Calculated properties

- TaBr5 + BCl3 → TaBr4Cl + BBrCl2 (gas-phase ligand exchange): ωB97M-V//ωB97X-D3(BJ) Eckart tunneling factor at the highest transition state (100 °C) 1, Eckart tunneling factor at the highest transition state (200 °C) 1, Eckart tunneling factor at the highest transition state (300 °C) 1, Eckart tunneling factor at the highest transition state (400 °C) 1
- Ta4N3 in I4/mmm, #139, carbon interstitial migration, on the way C takes a site of N and pushes that atom out, at the highest saddle for diffusion within the (001) plane, C next to 5 Ta, host N displaced off the lattice sites: r2SCAN Bader charge of C -1.58 e, Bader volume of C 10.3 Å³
- SiH3CH3* → SiH2CH3* + H* on Si-terminated TaSi2(10-12) with 11.8 Si/nm² preadsorbed, surface cell area 1.53 nm²: harmonic transition-state theory on RPBE//rev-vdW-DF2 log10 of the backward rate constant in s⁻¹ (300 °C, per site at unit coverages) -2.3, log10 of the reaction probability per collision from the gas (300 °C) -9.5
- clean Au(100) surface after uptake of 11.9 H atoms/nm², 1.34 nm² surface cell: r²SCAN+rVV10 number of broken back bonds in the cell 0
- adsorbed atomic O on (211)-oriented iridium precovered with 1.6 × 10¹⁴ EtCp ligands/cm², surface cell area 1.82 nm²: rev-vdW-DF2 (remark: this method missed its lab check on clean surfaces; the clean surface's cell may differ in width) change in adsorption energy from the clean surface (positive if weaker) -0.06 eV
- near-interfacial V_O defect containing 2 added H atoms, a-HfO2 on a-Al2O3, distance from interface 1 into the amorphous Al2O3: 0.1 Å: r2SCAN (remark: one site in one model; a nearby site is lower; a lower state of another sort isn't counted; not checked against measurements) binding energy (positive if bound) relative to 2 free H atoms (charge +1 before and after) 4.48 eV
- HZO in Pc, #7, substitutional silver on the hafnium site (Ag_Hf), spin state with total moment 1 μB for defect charge 0 and 0 μB for defect charge -1: DD-r²SCAN (remark: the host also self-traps holes; from an extrapolated curve; such barriers missed their lab check, and real ones can be far lower) classical capture barrier from the configuration-coordinate curves (hole capture at charge -1) 0.10 eV
- amorphous oxide with a metal composition of In:Ga:Zn = 2:1:2, O atom (bonded to 3 In and 1 Ga; 3.93 Å from the defect) at interstitial H (charge -1; as a hydroxyl; nearest metals Zn at 2.6 Å, Zn at 2.7 Å, In at 2.7 Å, Ga at 3.0 Å and Zn at 3.2 Å): HSE06 on r²SCAN geometries (remark: such values missed their lab check; a learned potential made the glass; it may ionize in a larger cell; metals trap two of the electrons, and in HSE06 such forms are almost never as stable as charge +1; includes a lasting rearrangement of the glass) quadrupole coupling C_Q of ¹⁷O 3.48 MHz